Simulation summary

Task: estimate the r²SCAN+rVV10 result for a free-standing TiO2(110) thin film (rutile, P42/mnm, 4 cation layers) (2×1 cell with per-face substitution 1 × (3 O ⟶ 2 N), 38 Å² cell area) (remark: not checked against measurements).
Answer: surface stress f along the 5.90 Å cell axis (f > 0 for tension) -1.46 N/m, tension-positive surface stress at right angles to the cell's 5.90 Å side 2.39 N/m and unsigned shear surface stress along the cell's 5.90 Å side 0.01 N/m